* an isolated pair of neutral Te and Cs atoms, lowest electronic state found, classical scattering by the repulsive part of the potential, Cs striking Te at rest, by laboratory energy: scalar-relativistic r2SCAN (remark: not checked against measurements) elastic stopping cross section at 204 eV 663 eV Å², elastic stopping cross section at 612 eV 1220 eV Å², elastic stopping cross section at 2042 eV 2230 eV Å², elastic stopping cross section at 6125 eV 3520 eV Å²
* borophosphosilicate glass with three B and two P to 14 Si (modelled as Si28B6P4O75), reaction B-O + HCl → B-Cl + H-O of one molecule with one B-O bond, at one 1.37 Å bond picked for a low transition state, with the attacked B bonded to 3 O, and the leaving O to 1 B and 1 Si at an angle of 127° to the bond, with the molecule beside it, before it reacts: r2SCAN+rVV10 (remark: the glass is a bond-switching model) interatomic distance from the attacked B center to the leaving-group O 1.37 Å, distance of the molecule's chlorine atom from the attacked boron atom 3.02 Å, distance between the attacking molecule's chlorine and the transferring hydrogen 1.30 Å, d(O_leaving–H_transferred) 3.37 Å
* gaseous WCp⁻, triplet, anion of: (cyclopentadienyl)tungsten: r2SCAN-D4//ωB97X-D3(BJ) (remark: a ground state's spin is unsure) change in electronic energy from triplet to quintet 0.26 eV, electronic energy of the septet relative to the triplet 0.04 eV
* Al(C2H5)F2 adsorbed on Al/Ir-terminated IrAl(110): detailed balance with unit sticking on RPBE//rev-vdW-DF2 (remark: the same calculation in rev-vdW-DF2 missed its lab check on binding energies) log10(k$_d$/s⁻¹) for desorption at 200 °C 5.3, log10(k$_d$/s⁻¹) for desorption at 300 °C 7.5, log10(k$_d$/s⁻¹) for desorption at 400 °C 9.1
* alpha-quartz silicon(IV) oxide (space group P3$_2$21), boron–copper complex (B$_\text{Si}$–Cu$_\text{i}$), in its lowest form at each charge: DFT-HSE06 (remark: the supercell may bias an open shell's anisotropy; not checked against measurements) algebraically smallest eigenvalue of P$_{ij}$, the elastic dipole tensor, in the +1 charge state with E$_F$ at the valence-band edge (positive if the crystal expands) -5.5 eV, elastic dipole tensor, middle principal component, q = +1, E$_F$ at VBM, positive if the defect expands the lattice -3.2 eV, maximum eigenvalue of the elastic dipole tensor P$_{ij}$ for q = +1 and E$_F$ = E$_{VBM}$ (positive = expansive) 1.6 eV
* O-deficient, Sm-doped monoclinic ZrO$_2$ (P21/c), 18.8% of cation sites holding Sm and 4.69% of O sites empty for charge neutrality, stress-free, one quasi-random Zr26Sm6O61 cell: r2SCAN+rVV10 one third of the trace of the static dielectric tensor at fixed strain 19.5, ε$_{min}$^S (static, smallest principal value) 17.2, intermediate principal value of the clamped static dielectric tensor 20.1, largest principal static relative permittivity ε^S 21.3
* interstitial H near the interface of Al2O3 on Si(001), 6.4 Å into the amorphous Al2O3 from interface 2, the lower (001) face of Si against Al2O3, bonded to 1 O at charge +1, bonded to 2 Al at charge -1, Fermi level at the VBM of Si, against H2 molecules: DFT-HSE06 (remark: one site in one model; not checked against measurements) formation energy for a defect charge of +1 -0.33 eV, formation energy for a defect charge of -1 1.50 eV
* a-HfO$_2$ with a surface OH coverage of 6.7 per nm², (tert-butyl)phosphine adsorbed, 1.19 nm² cell: optB88-vdW//r2SCAN+rVV10 (remark: not checked against measurements; one patch of a glass that a learned potential made) molecular ΔE$_{ads}$ (negative for binding) -1.08 eV
* interstitial H in non-crystalline In$_2$O$_3$, 180-atom sample no. 1: HSE06 + transition-state theory with r2SCAN prefactors (remark: a learned potential made the glass; the activation energy is too high, to judge by measurements) E$_a$(D) of the defect (q = +1, 100–400 °C) 1.06 eV, log10 of the diffusion pre-exponential factor D$_0$ in cm²/s, charge state +1, 100 to 400 °C -2.2
* Si(100)-2×1:H, with a single H on every dimer atom, reaction Si-H* + Ge2H6 → Si-GeH3* + GeH4, 1.18 nm² cell: rev-vdW-DF2//r2SCAN+rVV10 (remark: not checked against measurements) reaction energy (from the separated reactants to the separated products, with the product in its lowest form found) -0.17 eV
* ordered Ge$_{0.25}$Si$_{0.75}$ (space group P-4m2), substitutional sodium on the silicon site, an ordered alloy, on the 2g site with 2 Si + 2 Ge neighbours at a mean 2.38 Å, in the growth that favours it most, with chemical potentials relative to the elements of -0.42 eV for Na and 0 eV for Si: r2SCAN with HSE06 band edges (remark: not converged with the cell's size; the defect may not keep this charge in a larger cell; an unsure finite-size correction; not checked against measurements) formation energy at the VBM for charge state -3 7.07 eV
* Cl at the Σ5 (310)[001] symmetric tilt grain boundary in fcc Ir, 1.07 solute atoms per nm²: DFT-PBEsol (remark: the same calculation in r2SCAN missed its lab check) impurity segregation energy at its preferred segregation site, relative to its preferred site in bulk iridium (negative if bound) -2.13 eV
* aqueous-phase scission of the silicon–oxygen bond in Si(OSiH$_3$)$_2$F-OSiH$_3$ (a molecular model for SiO$_2$) by NH$_3$, 3 further explicit waters, etchant at 1 mol/L, associative path: ωB97M-V/C-PCM//B3LYP-D4 (remark: this method missed its lab check) Δ‡G at 25 °C (greatest increase from the reactants or any preceding local minimum) 86.0 kJ/mol, decadic logarithm of the Eyring–Polanyi rate per bond in s⁻¹ at 25 °C with etchant at 1 mol dm⁻³ -2.3
* wurtzite GaN alloyed with Lu at 16.7% of the cation sites, stress-free, one quasi-random Ga40Lu8N48 cell: HSE06 on r2SCAN+rVV10 geometries (remark: this method missed its lab check) calculated VBM–CBM gap (counting any defect levels) 3.26 eV
* gaseous (hexafluoroacetylacetonato)(vinyltrimethylsilane)copper (Cu(hfac)(vtms)), F atom (bonded to C; one of 6 alike), isolated molecule: r2SCAN on r2SCAN+rVV10 geometries ground-state Bader charge of F -0.66 e, atoms-in-molecules (AIM) charge on F with the core vacancy present and its charge counted 0.07 e, spread of the F 1s initial-state shifts across like atoms (highest minus lowest) 0.13 eV
* the gas-phase dissociative electron attachment e⁻ + GeOBr2 → GeOBr + Br⁻: PBE0-D3(BJ)//ωB97X-D3(BJ) (remark: not checked against measurements) thermodynamic threshold (T = 0 K) -0.55 eV
* boron impurity at the CSL Σ7 (21-30)[0001] symmetric tilt boundary in close-packed hexagonal ruthenium, one solute atom per 0.61 nm²: RPBE (remark: only its sign in r2SCAN was checked against measurements; the host has moments that may be an artifact) Rice-Wang change in work of separation per solute atom, solute at its most stable site on either fracture surface (negative if embrittling) 0.18 eV
* MoO$_2$Cl$_2$ on anatase TiO$_2$(101) with a fluorinated surface of 5.2 terminal F and 5.2 bridging F per nm², coverage 0.86 per nm², intact: r2SCAN+rVV10 (remark: not checked against measurements; at best metastable, as a reacted form is lower in r2SCAN+rVV10) adsorption energy E$_{ads}$ (negative = exothermic) -0.45 eV
* O-substituted zinc blende Ga$_{0.75}$Sc$_{0.25}$N, 12.5% on anion sites, with 4.17% of cation sites vacant to compensate, stress-free, one quasi-random Ga34Sc12N42O6 cell: r2SCAN+rVV10 (remark: not checked against measurements) relative energy with respect to the wurtzite phase 52.6 meV per formula unit
* wurtzite GaN alloyed with Er at 8.33% of the cation sites, stress-free, one quasi-random Ga44Er4N48 cell, single domain: DFT-r2SCAN (remark: not checked against measurements) C11 322 GPa, C12 132 GPa, C13 106 GPa, C33 333 GPa, C44 88 GPa
* clean Cu(111) surface versus an a-SiO$_2$ surface with 4.1 OH groups per nm², initial uptake of tetrakis(dimethylamido)hafnium after the inhibitor butylphosphonic acid (100 Pa; a layer with a one-molecule gap in each cell wherever it stays), precursor at 10 Pa: transition-state theory on optB88-vdW//r2SCAN+rVV10 (no better than guessing on published processes) (remark: r2SCAN+rVV10 missed its lab check on sticking probabilities; first steps on ideal surfaces, not a film's selectivity; one patch of a glass that a learned potential made; the slab has a lower form; this approach missed its lab check on selectivity; uptake on Cu(111) may be too low; uptake on SiO2 may be too high) log10 of the uptake selectivity for Cu(111) over SiO$_2$ (ratio of rates) at 150 °C -17.7, log10 of the uptake selectivity for Cu(111) over SiO$_2$ (ratio of rates) at 250 °C -16.1, log10 of the uptake selectivity for Cu(111) over SiO$_2$ (ratio of rates) at 350 °C -15.0
* rutile-type TiO$_2$–GeO$_2$ superlattice with (100) interfaces, 3 and 3 cation planes in turn, stress-free, space group P2/m, the ideal rutile cell's axes, single domain at 0 K and fixed strain: r2SCAN+rVV10 with PBEsol's Born charges and ε∞ (remark: this method missed its lab check; undoped rutile TiO2 comes out much too soft) static relative permittivity ε$_r$ (lowest principal value) 25.7, middle eigenvalue of ε$_{static}$ 41.6, maximum principal static relative permittivity 113
* vacancy-compensated Al-doped Pca2₁ ZrO$_2$, Al on 6.25% of cation sites and vacancies on 1.56% of O sites, (001) film at +2% biaxial strain, one quasi-random Zr30Al2O63 cell, lowest unconstrained path found for polarization reversal in 32 formula units: r2SCAN+rVV10 (remark: not checked against measurements; the polar phase is strongly distorted) energy barrier for polarization reversal 56.1 meV per formula unit
* Al(C$_2$H$_5$)Br$_2$ adsorbed on the Al-terminated (110) surface of γ-TiAl: detailed balance with unit sticking on RPBE//rev-vdW-DF2 (remark: the same calculation in rev-vdW-DF2 missed its lab check on binding energies) log10(k$_d$/s⁻¹) for desorption at 200 °C 8.6, log10(k$_d$/s⁻¹) for desorption at 300 °C 10.1, log10(k$_d$/s⁻¹) for desorption at 400 °C 11.2